Computed values

Q: What does GLLB-SC give for KSrCO3F [P-6m2] (+2% equibiaxial strain in (0001), other strain components zero)?
A: The CBM effective mass is 0.65 m_0.

Task: estimate the MACE-MPA-0+D3(BJ) (machine-learned potential) result for Hf3Zr3Ge2O16 [C2] (remark: without LO-TO splitting).
Answer: highest optical phonon frequency at Γ 752 cm-1

Task: estimate the MACE-MPA-0+D3(BJ) (machine-learned potential) result for Zn2SnGeO6 [R3] (ε = +3% along [0001], all other strain components zero).
Answer: strain energy 8.027 meV per atom and axial stress under uniaxial loading (tensile positive) 7.985 GPa

Q: What does PET-OMat-S (machine-learned potential) give for Cd2VAsO7 [C2/m] (applied [100]–[010] shear of +5.4%)?
A: The strain energy is 4.623 meV per atom and the shear stress is 1.884 GPa.